Calculated properties

crystal, case, method, remark, D_0 [eV]
gas-phase dissociation PhNMe2 → C8H10N (SMILES [CH2]N(C)c1ccccc1) + H, "parent molecule: N,N-dimethylaniline", B2GP-PLYP-D3(BJ)//ωB97X-D3(BJ), not checked against measurements, 3.75